We ran PBEsol on LuPdGe (Imm2, orthorhombic) (at the r2SCAN equilibrium geometry, lattice constants ordered a < c < b) and found that its ρ₀λ product along a (constant mean free path approximation) is 15.0 ×10⁻¹⁶ Ω m², its (ρ₀λ)_b, constant mean free path is 46.9 ×10⁻¹⁶ Ω m², its ρ₀λ product along c (constant mean free path approximation) is 41.5 ×10⁻¹⁶ Ω m² and its product of bulk resistivity and electron mean free path ρ$_{0λ}$ (constant λ, conductivity averaged over directions) is 26.8 ×10⁻¹⁶ Ω m².
When the reaction Ta-O + H2S → Ta-SH + H-O of one molecule with one Ta-O bond in a-Ta$_{2}$O$_{5}$ (one typical site, d(Ta–O) = 1.87 Å, ∠Ta–O–Ta = 135°, attacked Ta coordination 6 O, leaving O coordination 2 Ta, molecule not yet present) is calculated with r2SCAN+rVV10 (remark: a learned potential made the glass), the Bader effective charge of the Ta being attacked is 2.94 e and the partial charge (Bader) on the leaving O is -1.16 e.
We ran rev-vdW-DF2//r2SCAN+rVV10 on the reaction SiH2Cl* → SiHCl* + H* (decomposition of an adsorbed fragment; the group's H moves to a surface Si atom that is three or more bonds from its site, and its Si atom bonds to a surface Si atom that is two bonds from its site) at the two atoms of one dimer (Si-SiH2Cl and Si-Cl) on otherwise clean Si(001)-2×1 with an in-plane strain of −1.5% (2.29 nm² simulation cell) (remark: r2SCAN+rVV10 missed its lab check on barriers; a bare dimer is flat rather than buckled in some state; a spin crossing wasn't calculated; the reference surface relaxed to a lower form) and found that its barrier height is 1.08 eV and its E$_{a}$,rev is 1.27 eV.
When the aqueous conversion of [Zr(C2H3O2)(OH)2(H2O)5]⁺ (dodecahedral, singlet, ligand bound by 1 carboxyl O) to [Zr(C2H3O2)(OH)2(H2O)3]⁺ (octahedral, singlet, ligand bound by 1 carboxyl O) (balanced by liquid water; ligand, in any protonation state: acetate) is calculated with ωB97M-V/SMD//B3LYP-D4 with no outer waters (remark: not checked against measurements), the change in standard Gibbs free energy at 25 °C is -21.1 kJ/mol.
We ran PBE0-D3(BJ)//ωB97X-D3(BJ) on the gas-phase insertion SiH2I2 + SiHCl → SiH2ISiHClI (remark: the same calculation in ωB97M-V missed its lab check on activation energies) and found that its activation enthalpy at 298 K relative to the separated reactants on the singlet surface is -42.0 kJ/mol.
We ran r2SCAN+rVV10 on the reaction S-S + H2O → S-OH + H-S of one molecule with one S-S bond in amorphous GeS2 (at one 2.05 Å bond picked as typical, with the attacked S bonded to 1 S and 1 Ge, and the leaving S to 1 S and 1 Ge at an angle of 101° to the bond, at the transition state) (remark: a learned potential made the glass; the highest of 2 saddles) and found that its Bader effective charge of the S being attacked is 0.05 e, its partial charge (Bader) on the leaving S is -0.14 e, its atoms-in-molecules (AIM) net charge of the molecule's oxygen is -1.09 e and its partial charge (Bader) on the transferred H is 0.24 e.
When the (N$_{S}$–Re$_{Mo}$) defect complex in 2H-MoS$_{2}$ (2H polytype, at the measured lattice, charge 0, Cs symmetry, local vibrational mode: the highest of 4) is calculated with HSE06, the vibrational frequency in the harmonic approximation is 598 cm^-1.
When the reaction O-H* + O-Al(OH)2* → (O)2Al(OH)* + H2O (condensation; following O-H* + AlMe3 → O-AlMe2* + CH4 and then O-AlMe2* + H2O → O-AlMe(OH)* + CH4 and then O-AlMe(OH)* + H2O → O-Al(OH)2* + CH4; the grafted Al is bonded to one O and one OH of the surface) on SiO$_{2}$ (amorphous, OH coverage 4.1 nm⁻²) (computational cell spanning 1.45 nm^2) is calculated with HSE06-D3(BJ)//r2SCAN+rVV10 (remark: one patch of a glass that a learned potential made), the calculated electronic gap of the thin slab model with its surface states prior to the reaction step is 6.89 eV, the slab HOMO energy vs. vacuum before reaction is -8.81 eV, the position of the initial slab's lowest empty electronic state relative to E$_{vac}$ is -1.92 eV, the calculated transition-state bandgap of the thin slab with surface states included is 7.19 eV, the calculated energy gap of the reacted thin slab including surface states once any gaseous product has left is 6.93 eV and the highest occupied orbital energy E$_{HOMO}$ of the reacted slab (vacuum level at zero, any gaseous product desorbed) is -8.82 eV.
When subsurface interstitial H under the Ru(10-11) surface (1.5 H atoms/nm², most stable site up to 2.15 Å deep) is calculated with rev-vdW-DF2, the lowest of the three H normal-mode frequencies in a rigid host is 774 cm^-1, the vibrational wavenumber of H in the frozen host (intermediate mode of three) is 910 cm^-1 and the ν$_{max}$(H) (highest of 3 modes, fixed host) is 971 cm^-1.
We ran RPBE//r2SCAN+rVV10 on the etch step (*N)2Si(OH)2 + H2O(g) → (*N)Si(OH)3 + *NH (H2O breaking the Si-N back bond; once the site has reacted with 1 H2O) on a-Si$_{3}$N$_{4}$ with 4.3 NH$_{2}$/nm² and 4.3 NH/nm² (reacting Si: initial d(Si-O) = 1.65, 1.66 Å, d(Si-N) = 1.74, 1.74 Å, 1.74 Å bond broken, 1.16 nm² supercell) (remark: not checked against measurements; one patch of a glass that a learned potential made; one site of one small amorphous model; the surface is metastable, as it has a lower form) and found that its E$_{ads}$ of the reactant (negative if bound) is -0.19 eV and its reaction energy ΔE at the best site identified (product minus isolated reactants) is -1.17 eV.
When the reaction IrO(EtCp)* → Ir(EtCp)* + O* on Ir(111) is calculated with harmonic transition-state theory on optB88-vdW//rev-vdW-DF2 (remark: the same calculation in rev-vdW-DF2 missed its lab check on barriers; an adsorbate's ring lies on the surface, and has nearly left its metal), the log10 of the forward rate constant in s⁻¹ at 200 °C is 9.6, the log10 of the forward rate constant in s⁻¹ at 300 °C is 10.4 and the log10 of the forward rate constant in s⁻¹ at 400 °C is 10.9.
When an O atom (bonded to 4 In; 2.91 Å from the defect) at interstitial H (charge +1; as a hydroxyl; nearest metals Ga at 2.3 Å, In at 2.4 Å, Ga at 2.6 Å, In at 3.0 Å and In at 3.4 Å) in In-Ga-O in the amorphous phase (In:Ga at. ratio 2:1) is calculated with r2SCAN (remark: such values missed their lab check; a learned potential made the glass), the oxygen-17 quadrupolar coupling C_Q is -1.86 MHz and the quadrupolar asymmetry parameter η$_{Q}$ is 0.70.